Computed values

We ran HSE06 on CaTe2 in Pa-3 and found that its calculated band gap is 2.6 eV.

When the (113) surface of ErPd5As in P4/mmm is calculated with r²SCAN, the work function is 4.5 eV.